{"compound": "N2O on GaN(0001) with the top Ga atoms 75% NH2- and 25% NH3-covered", "system": "molecularly adsorbed at 0.95 per nm²", "method": "r²SCAN+rVV10", "remark": "not checked against measurements; the slab has an unscreened polarization field", "adsorption energy (negative if bound) [eV]": -0.22}
{"compound": "MeOH adsorbed on Ge(111), with one Cl on each top Ge atom", "system": "coverage 0.80 per nm², intact", "method": "r²SCAN+rVV10", "remark": "not checked against measurements", "adsorption energy (negative if bound) [eV]": -0.22}
{"compound": "Ni(iPr-amd)2 adsorbed on Al/Ni-terminated NiAl(110) precovered with 12.2 Al per nm²", "system": "1.64 nm² cell, iPr-amd: N,N'-diisopropylacetamidinate", "method": "RPBE//rev-vdW-DF2", "remark": "the same calculation in rev-vdW-DF2 missed its lab check on clean surfaces; the surface itself rearranges", "adsorption energy (negative if bound) [eV]": -0.65}
{"compound": "BCl3 on the (100) surface of rhodium", "method": "rev-vdW-DF2", "remark": "this method missed its lab check", "adsorption energy (negative if bound) [eV]": -1.62, "formation energy (against HCl(g), BH3(g) and H2(g)) [eV]": -4.04}